DFT results

With HSE, we obtain for a barium substitutional on hafnium in ordered Hf₀.₅Zr₀.₅O₂ [Cmmm, no. 65] (remark: this charge state isn't settled) a distance from the Ba atom to its nearest neighbour, O (charge +2) of 2.37 Å, a displacement of the Ba atom from the lattice site (charge +2) of 0.75 Å, a distance from the Ba atom to its nearest neighbour, O (charge +1) of 2.39 Å, a displacement of the Ba atom from the lattice site (charge +1) of 1.03 Å, a distance from the Ba atom to its nearest neighbour, O (charge -2) of 2.39 Å and a displacement of the Ba atom from the lattice site (charge -2) of 0.35 Å.